Task: estimate the HSE06 result for a near-interface carbon interstitial in Al₂O₃/4H-SiC(0001) (3.1 Å into the amorphous Al2O3 from interface 1, the Si face, (0001), of 4H-SiC against Al2O3, bonded to 1 Al + 2 O at charge +2, bonded to 4 Al at charge -4) (remark: one site in one model; its depth differs with its charge; this method missed its lab check).
Answer: (+2/0) charge transition level above the VBM of 4H-SiC 1.05 eV, thermodynamic charge-transition level ε(+2/0) below the conduction-band minimum of 4H-SiC 2.09 eV, ε(+2/0) − E_VBM, a-Al₂O₃ 2.94 eV and EC − Et (+2/0, a-Al₂O₃) 2.49 eV

Task: estimate the HSE06 (relaxed in HSE06) + transition-state theory with r2SCAN prefactors result for V_O in amorphous Ga-Zn-O (Ga:Zn = 5:1 at. ratio) (174-atom sample no. 5) (remark: a learned potential made the glass; not checked against measurements; the highest saddle's energy is only estimated; corrected for the glass's own relaxation).
Answer: log10 D_eff [cm²/s] (T = 100 °C, EF = CBM, trapping at q = 0) -31.5, log10 D_eff [cm²/s] (T = 200 °C, EF = CBM, trapping at q = 0) -24.9, log10 D_eff [cm²/s] (T = 300 °C, EF = CBM, trapping at q = 0) -20.6 and log10 D_eff [cm²/s] (T = 400 °C, EF = CBM, trapping at q = 0) -17.6

Task: estimate the r2SCAN molecular dynamics result for one impact of a neutral 25 eV Ne atom on amorphous SiO₂ with a free OH surface concentration of 1.4 × 10¹⁴ cm⁻² (incident along the normal, aimed at a point 0.1 Å from the highest Si atom, on a line that passes 1.28 Å from O at the top and 1.96 Å from H 0.1 Å above the top, slab at 0 K, depths below the host's highest atom, negative above it) (remark: one trajectory, not a mean; a learned potential made the glass).
Answer: projectile depth in the 0.8 fs snapshot -2.52 Å, projectile depth in the 5.1 fs snapshot -1.87 Å, projectile depth in the 9.3 fs snapshot -1.23 Å, projectile depth in the 14 fs snapshot -0.59 Å, projectile depth in the 18.7 fs snapshot -0.16 Å and projectile depth in the 21.2 fs snapshot -0.08 Å

Q: What does PBEsol give for the W–vacancy pair (W_Ni–V_Ni) in nickel [Fm3̄m] (in the lowest form on its migration path) (remark: the same calculation in RPBE missed its lab check)?
A: The elastic dipole P, with Pij = P δij (positive for expansion of the host) is 1.5 eV.

Q: What does r2SCAN give for Zn-site Pd in wurtzite zinc oxide (in its lowest form at each charge) (remark: not checked against measurements)?
A: The lowest principal value of the defect elastic dipole, q = +1, Fermi energy at the valence-band maximum (expansion positive) is 5.8 eV, the P2 (principal elastic dipole components ordered P1 ≤ P2 ≤ P3, positive = expansive), q = +1, EF = E_VBM is 7.0 eV and the largest principal value of the elastic dipole tensor in charge state +1 with the Fermi level at the VBM (positive for lattice expansion) is 7.0 eV.

Task: estimate the HSE06 on r2SCAN+rVV10 geometries result for the polar Pca2₁ phase of Hf₀.₅Zr₀.₅O₂ with 6.25 cat.% Eu and compensating vacancies on 1.56% of O sites (stress-free, one quasi-random Hf15Zr15Eu2O63 cell, uniform polarization reversal with the polar and spacer layers swapping roles) (remark: 4f levels left out).
Answer: theoretical band gap (at the transition state) 5.15 eV

Task: estimate the RPBE//rev-vdW-DF2 result for the surface dissociation step AlH(CH₃)* + * → Al(CH₃)* + H* on Al/Ru-terminated RuAl(110) (remark: this method puts whole depositions too far uphill).
Answer: ΔE of reaction with adsorbates at infinite separation 0.11 eV

Q: What does DD-r2SCAN give for Pt on Ti's site in rutile TiO2 [P42/mnm] (net spin 1 μB at charge +1 and 0 μB at charge 0) (remark: depends on the cell's size)?
A: The generalized coordinate change ΔQ, charge states +1/0 is 2.41 amu^½ Å and the maximum displacement of any atom between the q = +1 and q = 0 geometries is 0.14 Å.

Task: estimate the r2SCAN + T-matrix and Boltzmann transport result for Mg-site As in magnesium oxide [Fm3̄m] (neutral, 1 unpaired electron, 1e20 defects/cm³) (remark: this method missed its lab check; leaves out scattering by the defect's spin or reorientation).
Answer: average inverse phonon lifetime due to defects at 2 THz 2.6 ns⁻¹, average inverse phonon lifetime due to defects at 3 THz 290 ns⁻¹, average inverse phonon lifetime due to defects at 4 THz 55 ns⁻¹, average inverse phonon lifetime due to defects at 6 THz 140 ns⁻¹, average inverse phonon lifetime due to defects at 8 THz 130 ns⁻¹ and average inverse phonon lifetime due to defects at 12 THz 170 ns⁻¹

Q: What does r2SCAN+rVV10 give for the etch step SOCl2(g) → Cl (on 2 In) + SOCl (on 1 In and 1 O), with the surface's In-O parted (SOCl2 breaking its S-Cl bond) on clean bixbyite-type In₂O₃(111) (1.78 nm² cell) (remark: charges from the smooth valence density)?
A: The AIM atomic charge of the reacting In at the TS geometry is 1.90 e, the AIM atomic charge of the reacting O at the TS geometry is -1.15 e, the AIM atomic charge of the reacting S at the TS geometry is 1.75 e and the AIM atomic charge of the reacting Cl at the TS geometry is -0.47 e.

Q: What does rev-vdW-DF2 give for the band of the C-H stretch of CH3 bonded to Ru and Si (the higher in wavenumber of 2 such; 2 modes per cell) at the reacting site before the step SiMe3* → SiMe2* + Me* (earlier: SiMe3(NMe2) dissociates at its bond to NMe2) on Ru(0001) with no preadsorbed species (1.0 nm² cell) (remark: not checked against measurements)?
A: The per-cell infrared absorption intensity for light polarized normal to the surface is 9.6 km/mol.

Task: estimate the r2SCAN on HSE06 geometries result for Mn on Ga's site next to Sn on Ga's site in wurtzite GaN [P63mc] (charge 0, spin 5/2, about C1 symmetry, nucleus: Ga with 4 N at 1.90 to 1.96 Å, 3.17 Å from the atom with the most spin, mean of 2 alike).
Answer: e²qQ/h for ⁶⁹Ga -10.6 MHz and ∫(ρ↑ − ρ↓) dV over the atom's Voronoi cell 0.010 electrons